Calculated properties

Crystal	Method	Remark	κ at 300 K in the Allen-Feldman model [W/m·K]	300 K thermal diffusivity [mm²/s]
Ga7Te78Se15 glass	r2SCAN+rVV10	a learned potential made the glass; this method failed its lab check; its conductivities tend to be low	0.137	0.120
(ZnO)0.58(SnO2)0.24(MgO)0.18 glass	r2SCAN+rVV10	a learned potential made the glass; this method failed its lab check; its conductivities tend to be low	0.800	0.299